Computed values

According to r2SCAN, Ge2SSe3 [P3m1] has an electronic density of states near the Fermi level (within about 0.4 eV) of 0.170 states/eV per atom.
According to PBEsol, a (11-20) film of Rh (about 8 Å thick, with Co for the outermost Rh) has a net magnetic moment μ of 1.1 Bohr magnetons per atom.
According to PBEsol, a Hf-for-Ti substitution in Ti2Cu [I4/mmm] (substitution level 1/18) has a substitution energy of 0.1 eV.
According to GFN1-xTB (tight binding), SnPbSi4Ge6 [C222] has an average volume per atom of 25 Å3/atom.
At the LAK level, ordered Sn0.5Si0.5O2(100) [P-42_1m] (slab thickness = 9.1 Å) shows an ionization potential of 7.8 eV.
At the PBEsol level, Ge3Sn5 [Cm] shows an average distance between Sn and its 4 nearest neighbours of 2.735 Å.
According to PBE, Al6As2PSb3 [Cm] (remark: doubtful: it includes the strain energy of another functional's geometry) has a formation energy of -0.3 eV per atom.
At the PBE+D3 level, a neutral Al antisite on the In site (next to 1 As and 3 Sb) in In2Al3As2Sb3 [Cm] (30-atom supercell, elemental reference states) (remark: doubtful: it includes the strain energy of another functional's geometry) shows an E_f of -0.3 eV.
At the PBE level, the (11-20) surface of LuScNi2Sb2 [R3m] (6.5 Å film) shows a vacuum work function of 3.8 eV.
At the HSE06 level, the (100) surface of InGa4As5 [I-4] (13.7 Å film) shows a computed Eg (direct) of 1.386 eV. Measurements on Ga0.8In0.2As (alloy, F-43m) find a band gap of 1.13 eV (film, 300 K, direct, epitaxial single crystal on (100) GaAs, n = 1e17 to 1e18 cm-3, electroreflectance).
According to r2SCAN, N substituting for O (4-fold site) in MgCdSn2O6 [R3] (16.7% N) has a total magnetic moment per cell of 1 μ_B and a max. atomic spin moment ms of 0.573 μ_B.
At the r²SCAN+rVV10 level, a sheet of PbO [Pmn21] (2 layers) shows an EA of 2.5 eV.
At the RPBE level, ScGaAlN3(010) [Imm2] (slab thickness = 4.3 Å) (remark: doubtful: it includes the strain energy of another functional's geometry) shows a surface energy of 0.6 J m⁻².
According to PBE, AgCu2Sn [Pmn2_1] has an electronic density of states near the Fermi level (within about 0.2 eV) of 0.279 states/eV per atom.
According to PBE+D3(BJ), a sheet of O1-CoO2 [P-3m1] (3 layers) has an average nearest-neighbor distance of 1.877 Å, a vertical distance between the top and bottom atoms of 10.75 Å and an average interlayer distance d of 4.433 Å.
At the r2SCAN level, RuGe [Pm-3m] shows an average volume per atom of 14 Å3/atom.
At the PBE0@PBE level, lanthanum yttrium oxide(010) [P2_1/m] (slab thickness = 7.6 Å) shows an ionization potential of 5.9 eV.
At the rVV10 level, ordered Sn0.75Si0.25S2 [C2/m] shows an effective mass of electrons of 0.40 m_0.
According to revPBE+D3(BJ), Sb2STe2 [C2/m] (remark: doubtful: it includes the strain energy of another functional's geometry) has a formation energy of -0.1 eV per atom.
At the r²SCAN+D3(BJ)-ATM level, a neutral O vacancy (site 1 of 2) in AlInGa2O6 [R3] (40-atom cell) shows a computed largest energy gap near the Fermi level of 2.635 eV and a computed E_LUMO − E_HOMO of 2.635 eV.
At the PBE level, hexagonal PtPb(10-10) (slab thickness = 7.6 Å) shows a vacuum work function of 4.0 eV.
According to PBEsol, a Cu-for-Mg substitution in magnesium gallate [I4_1/amd] (substitution level 1/4) has a computed largest energy gap near the Fermi level of 1.690 eV and a computed E_LUMO − E_HOMO of 0.000 eV.
At the PBEsol level, InGaO3 [R32] shows a lattice constant a of 5.272 Å and a cell parameter along the c axis of 13.89 Å.
At the PET-MAD-S 1.6 (machine-learned potential) level, the (001) surface of halite (sodium chloride) (slab thickness = 11.2 Å) shows a surface energy of 0.2 J m⁻². As measured, it has a surface energy of 0.3 J/m² ((001) face, extrapolated to 0 K, cleavage or contact angle).